{"formula": "Ga2O3", "sg": "R-3", "case": "on the lattice of Al2O3", "xc": "CHGNet 0.3.0 (machine-learned potential)", "elastic tensor component C44 [GPa]": 76.36, "isotropic Poisson ratio (VRH)": 0.372, "longitudinal wave speed cL in a polycrystal [km/s]": 7.857, "isotropic aggregate VS [km/s]": 3.549, "Debye characteristic temperature from elastic data [K]": 568.4, "experimental value": "unstrained Ga2O3 (C2/m): Debye temperature = 738 K; unstrained Ga2O3 (β, C2/m): Poisson's ratio = 0.295 (single crystal)"}